Calculated properties

| compound | symmetry | case | functional | bulk modulus [GPa] |
|---|---|---|---|---|
| sodium iridium germanide NaIrGe4 | I4/mcm | no spin | r2SCAN | 45 |
| CrMnFe2 | P-3m1 | no spin | PBE | 276 |